DFT results

crystal & space group & system & functional & E_form [eV/atom] & expt. \\
\hline
Th(CO3)2 & P42/nmc & - & r2SCAN+rVV10 & -2.24 & - \\
Ni2RaGeP & P4/nmm & - & DFT-r2SCAN & -0.60 & - \\
CeV2O7 & Cmc21 & - & r2SCAN+U & -2.67 & - \\
TiCl3 & C2/c & - & r2SCAN+U+rVV10 & -1.90 & TiCl3 (phase not stated): formation enthalpy = -172.3 kcal/mol, or -1.868 eV/atom (298 K, reduction equilibria) \\
rutile niobium(IV) oxide & P42/mnm & - & DFT-r2SCAN & -2.74 & formation enthalpy = -797 kJ/mol (rutile type) \\
InGePN4 & I-4 & - & DFT-r2SCAN & -0.24 & - \\
Al2TiSi & I-4m2 & - & DFT-r2SCAN & -0.42 & - \\
CoWSi & Cmcm & - & r2SCAN+rVV10 & -0.38 & - \\
K6Si2O7 & P21/c & - & r2SCAN+rVV10 & -2.40 & - \\
RhBiS & P213 & - & DFT-PBE & -0.40 & - \\
Ti2NbAu & Fm-3m & - & DFT-r2SCAN & -0.24 & - \\
BeTi3C & Pm-3m & - & DFT-r2SCAN & -0.41 & - \\
MnZrP & Pnma & - & DFT-r2SCAN & -1.10 & - \\
caesium copper trichloride & C2/c & - & r2SCAN+rVV10 & -1.48 & - \\
CuRhF6 & P312 & - & DFT-r2SCAN & -1.76 & - \\
Co7Y2 & R-3m & - & DFT-r2SCAN & -0.08 & - \\
Os3CoNbTa3 & R-3m & - & DFT-r2SCAN & -0.27 & - \\
potassium hexafluorophosphate & R-3 & - & DFT-HSE06 & -2.94 & KPF6 (phase not stated): formation enthalpy = -2337 kJ/mol \\
HgAgTlO2 & C2/c & spin-restricted & r2SCAN+rVV10 & -0.46 & - \\
Na3TaSe4 & I-43m & - & HSEsol & -1.08 & - \\
CdCs2GeI6 & Pm & - & DFT-r2SCAN & -1.03 & - \\
Co4Si & P-3m1 & - & DFT-r2SCAN & 0.10 & - \\
Tl5BrF4 & P4 & - & r2SCAN+rVV10 & -1.62 & - \\
MgRh2H6 & I4/mmm & - & DFT-r2SCAN & -0.10 & - \\